DFT results

compound  case  functional  remark  free-surface segregation energy from a substitutional site in bulk TiSi2 (negative if bound) (solute on the TiSi2 fracture surface) [eV]
P substituting for Si at the coincidence interface of C54 TiSi2(001) with Ti-terminated TiN(111)  one solute atom per 1.38 nm², matched at 7:19 surface cells, rotated by 4.2°, TiN strained by -3.1% and -3.6%, with a the shortest axis and c the longest  r²SCAN  not checked against measurements; an idealized interface, with no sites tried inside the TiN; may not be fully relaxed; the host has moments that may be an artifact; the interface was relaxed in a higher electronic state; the conductor would break within itself first  -0.56